Simulation summary

According to DFT (LDA), YScZnIn (F-43m) (remark: doubtful: it includes the strain energy of another functional's geometry) has an E_f of -0.4 eV/atom.

According to DFT-HSE06, NaLa₂TaO₆ (R3) has a calculated largest Eg near the Fermi energy of 5.877 eV and a calculated ε(lowest unoccupied) − ε(highest occupied) of 5.877 eV.

At the optB88-vdW level, neutral antisite Ni on the Hf sublattice (14-fold site) in HfPdNiAl (P-6m2) (32-atom cell, from the pure elements) (remark: doubtful: it includes the strain energy of another functional's geometry) shows a formation energy of 2.2 eV.

According to SevenNet-0 (machine-learned potential), Ca₂RuRhO₆ (C2/m) has a Hill-averaged shear modulus GH of 58.26 GPa, a Young's modulus E in the Hill approximation of 153.6 GPa, a Poisson's ratio from the Hill-averaged bulk and shear moduli of 0.318, a speed of sound (longitudinal, polycrystalline) of 6.311 km/s, a transverse sound velocity vt of the polycrystalline aggregate of 3.258 km/s and a θD from the mean sound velocity of 481.1 K.

At the DFT (LDA) level, a neutral In vacancy (site 1 of 7) in In7N6As (P1) (28-atom cell) shows a DOS near EF (about ±0.4 eV) of 0.104 states/eV per atom.

According to r²SCAN+rVV10, Bi substituting for Mn in Cs2MnBr6 (Fm-3m) (1 in 4) has a cell spin magnetic moment of 10 μB and a maximum site-projected spin moment of 3.263 μB.

According to DFT-r2SCAN, the Ag₂TeI₄(100) surface (I4/m) (4.0 Å film) has an avg. NN distance rNN of 2.802 Å, a film thickness (nucleus to nucleus) of 2.569 Å and a minimum nearest-neighbour distance of 2.749 Å.

According to DFT-HSE06, the (11-20) surface of Ti4InSnC2 (P-6m2) (7.8 Å film) has a calculated energy gap of 0.0 eV.

According to HISS+SOC, the (11-20) surface of InSbSnS (R3m) (4.8 Å film) has an electron affinity (EA) of 3.8 eV.

According to DFT-r2SCAN, L12 PtNi₃ has a total magnetic moment per atom of 0.7 μB per atom. In the lab, it shows a saturation moment per atom of 0.38 μB (Cu3Au type (L1_2), ordered, annealed, ordered; extrapolated to 0 K).

At the r²SCAN+rVV10 level, the (10-10) surface of Ni3Sn (P63/mmc) (9.1 Å film) shows a vacuum work function of 4.6 eV.

According to r²SCAN+rVV10, Se substituting for F (next to 1 Hf and 1 Li) in Li2CaHfF8 (I-4) (1 in 32) has a calculated largest Eg near the Fermi energy of 3.205 eV and a calculated ε(lowest unoccupied) − ε(highest occupied) of 1.186 eV.